Q: What does rev-vdW-DF2 with spin-orbit coupling give for a 3-layer stack of MoSe2 in AbA BcB CaC stacking (sites lettered from the bottom, anions in capitals, doped by two symmetric gates, carriers at 300 K, atoms held fixed) (remark: not checked against measurements)?
A: The fraction of carriers in layer 1 from the bottom at a hole density of 0.3×10¹³ cm⁻² is 0.14, the fraction of carriers in layer 2 from the bottom at a hole density of 0.3×10¹³ cm⁻² is 0.57, the fraction of carriers in layer 3 from the bottom at a hole density of 0.3×10¹³ cm⁻² is 0.29, the carrier density in layer 1 from the bottom normalized to the total of 0.3×10¹³ electrons/cm² is 0.38, the carrier density in layer 2 from the bottom normalized to the total of 0.3×10¹³ electrons/cm² is 0.45 and the carrier density in layer 3 from the bottom normalized to the total of 0.3×10¹³ electrons/cm² is 0.17.

Q: What does rev-vdW-DF2 give for SiBr3N(CH3)2 adsorbate on the silicon-terminated (111) face of TiSi2 in the C54 structure (remark: this method missed its lab check on binding energies)?
A: The adsorption Gibbs free energy ΔG_ads(T, p) at T = 200 °C and p = 10 Pa, harmonic approximation is 0.71 eV, the adsorption Gibbs free energy ΔG_ads(T, p) at T = 300 °C and p = 10 Pa, harmonic approximation is 0.99 eV and the adsorption Gibbs free energy ΔG_ads(T, p) at T = 400 °C and p = 10 Pa, harmonic approximation is 1.28 eV.

Q: What does rev-vdW-DF2//r2SCAN+rVV10 give for the reaction O-Sn(NMe2)3* + H2O → O-Sn(NMe2)2(OH)* + HNMe2 (co-reactant's ligand exchange; following O-H* + Sn(NMe2)4 → O-Sn(NMe2)3* + HNMe2; the grafted Sn is bonded to one O of the surface) on hydroxylated α-cristobalite SiO2(101) with 4.9 single silanols per nm² (lateral cell area of 1.63 nm²) (remark: not checked against measurements)?
A: The binding energy before reaction (negative if bound) is -0.72 eV, the overall reaction energy, from separated reactants to separated products is -0.05 eV, the reaction energy for the lowest-energy site found, between separated reactants and separated products is -0.25 eV, the reaction energy ΔE, separated reactants → adsorbed products (before desorption) is -0.73 eV and the ΔE_des of the gaseous product is 0.68 eV.

Q: What does r2SCAN+rVV10 give for a free-standing (001) slab of polar orthorhombic (Pca21) Hf0.5Zr0.5O2 with 6 cation layers (polar axis along [001], Hf and Zr ordered in alternate layers, 1×2 supercell, OH⁻ and H⁺ adsorbed on the positive and negative faces respectively, 3 of each per 53 Å²) (remark: not checked against measurements)?
A: The avg. cation Bader charge, cation layer no. 1 from positive polar face is 2.64 e, the avg. cation Bader charge, cation layer no. 2 from positive polar face is 2.66 e, the avg. cation Bader charge, cation layer no. 3 from positive polar face is 2.67 e, the avg. cation Bader charge, cation layer no. 4 from positive polar face is 2.67 e, the avg. cation Bader charge, cation layer no. 5 from positive polar face is 2.66 e and the avg. cation Bader charge, cation layer no. 6 from positive polar face is 2.63 e.

Q: What does r2SCAN+rVV10 give for one HCl molecule in non-crystalline SiOCN with 11 atom % H (represented by Si40O40N18C10H14) (closest guest–host pair H···O at 2.07 Å, in one cell's bottleneck centred 1.96 Å from the nearest atom of the glass without the guest) (remark: not checked against measurements; the glass is a bond-switching model; for the intact gas, which may also react with the glass)?
A: The energy barrier for permeation from the gas phase to the highest saddle point on the most favourable path through the glass is 0.17 eV, the Ea for diffusion (highest transition state on the easiest route through the glass vs. the most stable site) is 0.76 eV and the ZPE correction to the permeation barrier is 0.05 eV.

Task: estimate the r2SCAN+rVV10 result for the reaction SiHCl3(g) → SiCl3* + H* (dissociative adsorption) at two neighbouring top atoms (bare Si and bare Si) on otherwise hydrogen-terminated Si(111) surface (lateral cell area of 1.15 nm²) (remark: not checked against measurements).
Answer: binding energy before reaction (negative if bound) -0.33 eV and reaction energy ΔE, separated reactants → product -2.59 eV

Task: estimate the LAK + Boltzmann transport with a constant mean free path result for Ti6Si2B (space group P-62m, No. 189) (at the r2SCAN equilibrium geometry) (remark: the same calculation in r2SCAN missed its lab check; so anisotropic that a polycrystal's value can lie far from the mean).
Answer: low-field ordinary Hall constant at 295 K for a field applied along the a direction (positive if hole-like) 1.93 ×10⁻¹⁰ m³/C, 295 K low-field ordinary Hall coefficient (B along c, electrons negative, holes positive) 8.15 ×10⁻¹⁰ m³/C and direction-averaged ordinary low-field Hall coefficient RH at 295 K (negative for electrons) 4.01 ×10⁻¹⁰ m³/C

Q: What does binary-encounter-Bethe (BEB) theory on Hartree-Fock orbitals with an ωB97M-V threshold give for gaseous In(EtCp)Me (name: (ethylcyclopentadienyl)(methyl)indium) (remark: not checked against measurements)?
A: The electron-impact ionisation rate coefficient for Maxwellian electrons at kT = 2 eV is 1.6e-15 m³/s, the electron-impact ionisation rate coefficient for Maxwellian electrons at kT = 3 eV is 8.5e-15 m³/s, the electron-impact ionisation rate coefficient for Maxwellian electrons at kT = 5 eV is 4.1e-14 m³/s and the electron-impact ionisation rate coefficient for Maxwellian electrons at kT = 10 eV is 1.8e-13 m³/s.